{"compound": "Bi2W2O9", "space_group": "Pbcn", "system": "C on O's site, site 8d at 0.25 0.01 0.41, in the growth that favours it most", "method": "r²SCAN with HSE06 band edges", "remark": "further charges may be stable", "defect formation energy at the valence band maximum (q = +2) [eV]": -0.36}
{"compound": "ScCo2IrB", "space_group": "P4/mmm", "method": "r²SCAN + SOC", "μ_orb of Co (spins ∥ c) [μB]": 0.016, "μ_orb of B (spins ∥ c) [μB]": -0.006, "orbital contribution to the Co magnetic moment with spins oriented along the a axis [μB]": 0.034}
{"compound": "monoclinic Ag2HgGeTeS3", "space_group": "Cm", "method": "r²SCAN+rVV10", "one-dimensional rms displacement of Ag atoms at 298 K [Å]": 0.199, "one-dimensional rms displacement of Hg atoms at 298 K [Å]": 0.188, "one-dimensional rms displacement of Ge atoms at 298 K [Å]": 0.111, "one-dimensional rms displacement of Te atoms at 298 K [Å]": 0.143, "one-dimensional rms displacement of S atoms at 298 K [Å]": 0.138}
{"compound": "trigonal RbAg2SbS4", "space_group": "P3221", "system": "cell and ions relaxed in r2SCAN+rVV10", "method": "G0W0 from HSE06", "theoretical lowest direct bandgap [eV]": 2.51}
{"compound": "monoclinic strontium indium phosphide (Sr8In2P)", "space_group": "C2/m", "method": "r2SCAN", "principal component of the electric field gradient at the indium site [×10²¹ V/m²]": -10.9, "ηQ(In)": 0.68, "magnitude of the In quadrupole coupling constant [MHz]": 203, "position of the highest-frequency peak in the indium NQR spectrum [MHz]": 32.5, "principal component of the electric field gradient at the phosphorus site [×10²¹ V/m²]": 2.29, "ηQ(P)": 0.49}
{"compound": "orthorhombic Sr2HgAsP", "space_group": "Cmc21", "method": "r²SCAN+rVV10", "principal component of the electric field gradient at the mercury site [×10²¹ V/m²]": -15.1, "ηQ(Hg)": 0.93, "magnitude of the Hg quadrupole coupling constant [MHz]": 141, "position of the highest-frequency peak in the mercury NQR spectrum [MHz]": 80.1}
{"compound": "monoclinic calcium gallium germanide (Ca8Ga2Ge)", "space_group": "C2/m", "method": "r2SCAN", "principal component of the electric field gradient at the gallium site [×10²¹ V/m²]": -4.81, "ηQ(Ga)": 0.83, "magnitude of the Ga quadrupole coupling constant [MHz]": 19.9, "position of the highest-frequency peak in the gallium NQR spectrum [MHz]": 11.0, "principal component of the electric field gradient at the germanium site [×10²¹ V/m²]": 4.17, "ηQ(Ge)": 0.48}
{"compound": "film of IrO2(101) (P42/mnm) on IrF3(11-20) (R-3c)", "method": "r²SCAN+rVV10", "interface dipole potential [eV]": -1.77}
{"compound": "trigonal calcium bismuth selenide (Ca2Bi2Se5)", "space_group": "P-3m1", "method": "r²SCAN + SOC", "remark": "The undoped crystal's own electrons and holes change the coefficient by 10 μV/K or more up to 10¹⁸ per cm³ at 600 K and up to 10¹⁹ at 900 K, and the second set's often at heavier doping and lower temperature too. Those values, of which some even have their sign reversed, hang on the gap, and on giving electrons and holes the same relaxation time. r2SCAN usually makes a gap too narrow. HSE06 gives these bands a gap of 0.72 eV", "Seebeck coefficient along c at zero doping and T = 900 K [uV/K]": -152}
{"compound": "Ag2CdSnSeS3", "space_group": "Cm", "method": "GW (G0W0 from r²SCAN)", "theoretical lowest direct bandgap [eV]": 1.29, "theoretical band gap in the presence of spin-orbit coupling [eV]": 1.29, "theoretical lowest direct bandgap including spin-orbit interaction [eV]": 1.29}
{"compound": "Fe2CoRh", "space_group": "P4/mmm", "method": "r²SCAN + SOC", "magnetic anisotropy constant K [MJ/m³]": 0.024, "MAE [meV per magnetic atom]": 0.0025}
{"compound": "tetragonal molybdenum phosphide (Mo3P)", "space_group": "I-42m", "method": "r2SCAN", "metric chroma C*ab": 3}